[PBEsol] (110) rock salt LuSe surface (No. 225), 9.8-Å-thick slab: vacuum work function = 3.40 eV
[PBEsol] EuGe2-type CaSi2 (P-3m1), (11-20) surface, 9.7 Å film: vacuum work function = 3.99 eV
[PBE] (112̄0) CN₂Nb₂W surface (No. 156), 5.9-Å-thick slab: vacuum work function = 4.18 eV
[LDA] S₂V (No. 164), two-dimensional (2D) nanosheet, 1-layer-thick film: vacuum work function = 5.68 eV
[WC] (111) Pd surface (No. 225), 4.5-Å-thick slab: vacuum work function = 5.34 eV [measured: work function = 5.16 eV (single crystal, (111) face)]
[rev-vdW-DF2] (110) Ru₂TaTi surface (No. 123), 4.3-Å-thick slab: vacuum work function = 4.59 eV
[r2SCAN] (101) NiZr₂ surface (No. 140), 8.0-Å-thick slab: vacuum work function = 3.49 eV
[LDA] ScAg2 (I4/mmm), (001) surface, 4.5 Å film: vacuum work function = 4.56 eV
[PBE] RhAl3 (Pm-3m), (111) surface, 6.7 Å film: vacuum work function = 4.47 eV
[PBEsol] TiCuSb (P63/mmc), (11-20) surface, 9.0 Å film: vacuum work function = 4.10 eV
[PBE] (110) CoCu₂ surface (No. 225), 3.9-Å-thick slab: vacuum work function = 4.42 eV
[r2SCAN] (010) N₃Ti₂Zr surface (No. 71), 8.7-Å-thick slab: vacuum work function = 2.44 eV
[r2SCAN+rVV10] (001) As₂HfNi₄ surface (No. 136), 9.4-Å-thick slab: vacuum work function = 4.64 eV
[r2SCAN] (0001) As₂Mo₂O surface (No. 166), 18.9-Å-thick slab: vacuum work function = 4.80 eV
[PBEsol] (001) rock salt HfN surface (No. 225), 11.3-Å-thick slab: vacuum work function = 2.36 eV [measured: HfN (Fm-3m): work function = 3.7 eV]
[PBE+D4] InGaBi2 (P-4m2), (001) surface, 19.0 Å film (remark: doubtful: the k-mesh, or the interpolation on it, may be too coarse): vacuum work function = 4.30 eV